When the (100) face of orthorhombic CaTiO3 (Pnma) (slab thickness = 5.4 Å) is calculated with GGA-PBEsol, the VBM depth below vacuum is 6.25 eV. We ran rev-vdW-DF2 on a 2D sheet of Sn2SSe (Pmc2_1) (1L nanosheet) and found that its VBM depth below vacuum is 4.61 eV. We ran GGA-PBEsol on the (010) face of AgCuSnSe3 (Cm) (slab thickness = 4.1 Å) and found that its VBM depth below vacuum is 5.13 eV. We ran GGA-PBEsol on the (11-20) face of wurtzite SiC (d_slab = 6.2 Å, hydrogen termination) and found that its VBM depth below vacuum is 5.28 eV. When the (010) face of HfZrO4 (Pc) (slab thickness = 10.5 Å) is calculated with revTPSS, the VBM depth below vacuum is 7.11 eV. We ran r²SCAN on a thin film exposing the (110) face of AlAs (around 12 angstroms thick, outermost arsenic swapped out for antimony) and found that its VBM depth below vacuum is 4.95 eV. We ran r²SCAN on the (001) face of cubic Na3SbS4 (slab thickness = 17.8 Å) and found that its VBM depth below vacuum is 6.46 eV. When the (110) face of gray tin (Sn) (d_slab = 9.4 Å, hydrogen termination) is calculated with r²SCAN+rVV10, the VBM depth below vacuum is 4.72 eV. We ran DFT-LDA on the (010) face of orthorhombic MgSiN2 (Pna2_1) (slab thickness = 9.7 Å) (remark: doubtful: the k-points may have missed a band edge, or a crossing of bands) and found that its VBM depth below vacuum is 5.91 eV. When the (010) face of brookite (TiO2) (slab thickness = 4.6 Å) is calculated with DFT-LDA, the VBM depth below vacuum is 8.44 eV. Experiment gives TiO2 (anatase, I41/amd) an ionisation energy of 7.3 eV (valence band maximum relative to vacuum). When the (010) face of Pb2O3 (Cmcm) (slab thickness = 16.6 Å) is calculated with GGA-PBEsol, the VBM depth below vacuum is 5.28 eV. When the (010) face of GeSi3C4 (Cm) (slab thickness = 7.1 Å) is calculated with GGA-PBE, the VBM depth below vacuum is 4.97 eV. We ran r²SCAN on the (110) face of cubic double perovskite Ba2CaMoO6 (slab thickness = 9.0 Å) and found that its VBM depth below vacuum is 5.38 eV. When the (001) face of rutile-type SiO2 (slab thickness = 4.0 Å) is calculated with GGA-PBE, the VBM depth below vacuum is 6.90 eV. In experiments on SiO2 (amorphous), the ionisation energy is 9.4 eV. When the (110) face of alpha-ThSiO4 (slab thickness = 7.6 Å) is calculated with GGA-PBEsol, the VBM depth below vacuum is 7.01 eV. We ran HSE06@PBE on the (110) face of Ga2Al2PN3 (Fmm2) (slab thickness = 9.5 Å) and found that its VBM depth below vacuum is 5.05 eV.